Within hybrid DFT (HSE06), the YGa$_6$ (101) surface in No. 125 (4.6 Å film) (remark: doubtful: it includes the strain energy of another functional's geometry) is found to have a surface energy of 0.94 J/m^2. The (100) surface of Ni4Au2Sn7 in C2/m (13.2 Å film) was studied in WC (remark: doubtful: it includes the strain energy of another functional's geometry), where its surface energy equals 1.07 J/m^2. Within DFT (r2SCAN), the YZrCu$_2$Ga$_2$ (11$\bar{2}$0) surface in No. 187 (8.5 Å film) is found to have a surface energy of 1.76 J/m^2. the ordered Ta$_{0.5}$Nb$_{0.5}$W$_{0.5}$Mo$_{0.5}$ (110) surface in No. 99 (4.5 Å film) was studied in TM (remark: doubtful: it includes the strain energy of another functional's geometry), where its surface energy equals 3.25 J/m^2. Within optPBE-vdW, the (10-10) surface of Zr6GaBi2 in P-62m (19.9 Å film) (remark: doubtful: it includes the strain energy of another functional's geometry) is found to have a surface energy of 1.40 J/m^2. the ScRh$_6$Ga$_5$ (010) surface in No. 65 (19.2 Å film) was studied in r2SCAN+SOC, where its surface energy equals 1.52 J/m^2. Within hybrid DFT (HSE06), the Nb$_4$GaGe (101) surface in No. 124 (10.0 Å film) (remark: doubtful: it includes the strain energy of another functional's geometry) is found to have a surface energy of 2.30 J/m^2. Within DFT (r2SCAN), the Hf$_2$Pd$_3$Ag (110) surface in No. 99 (7.3 Å film) is found to have a surface energy of 1.62 J/m^2. The (11-20) surface of O3-NaCoO2 in R-3m (7.2 Å film) was studied in DFT (PBEsol) (remark: doubtful), where its surface energy equals 1.53 J/m^2. The (100) surface of Ti2Pd2Ag in P4/mbm (7.4 Å film) was studied in MACE-MPA-0 (machine-learned potential), where its surface energy equals 1.66 J/m^2. The (100) surface of Cu2InGaSe2Te2 in C2 (5.9 Å film) was studied in hybrid DFT (HSE06), where its surface energy equals 0.48 J/m^2. The (100) surface of CaZn2Si2 in I4/mmm (8.3 Å film) was studied in r2SCAN+D3(BJ)-ATM, where its surface energy equals 1.10 J/m^2. the PdNi$_3$ (010) surface in No. 12 (5.2 Å film) was studied in PET-OMat-S (machine-learned potential), where its surface energy equals 2.05 J/m^2. Within DFT-LDA, the (001) surface of Mg4YAg in Pmma (22.9 Å film) (remark: doubtful: it includes the strain energy of another functional's geometry) is found to have a surface energy of 1.16 J/m^2. The (110) surface of SrMoF6 in I4/m (4.3 Å film) was studied in AM05 (remark: doubtful: it includes the strain energy of another functional's geometry), where its surface energy equals 0.32 J/m^2. the V$_2$CuGa (010) surface in No. 11 (6.2 Å film) was studied in PET-MAD-S 1.6 (machine-learned potential), where its surface energy equals 2.09 J/m^2.